Computed values

According to PBEsol ΔSCF on r2SCAN+rVV10 geometries, an N atom (in C7H12HfNO2; bonded to 2 C and Hf; accepting an H bond from O) of the adsorbed product of the step O-Hf(C5H5)(NMe2)2* + H2O2 → O-Hf(C5H5)(NMe2)(OOH)* + HNMe2 (earlier: HfCp(NMe2)3 binds at O-H and loses NMe2 as HNMe2) on α-cristobalite SiO₂ (101) with silanol number α_OH = 4.9 nm⁻² (single silanols) (coverage 0.61 × 10¹⁴ cm⁻²) (remark: not checked against measurements; the product may have lower forms) has a N 1s CLS referenced to N bonded to 2 C and Hf in free CpHf(NMe2)3, average of 3 like atoms of 0.33 eV.